| Formula | Symmetry | Theory | Phonon mean free path at 50% cumulative lattice thermal conductivity at 600 K (BTE, r2SCAN) [nm] | Isotope-pure κph at T = 600 K, averaged over directions (BTE, r2SCAN) [W/(m·K)] | Four-phonon scattering fraction for heat-carrying modes at 600 K from the Boltzmann transport equation with r2SCAN [%] |
|---|---|---|---|---|---|
| WNb₂La₂SrO₁₂ | C2/c | r2SCAN | 4.3 | 1.54 | 17.1 |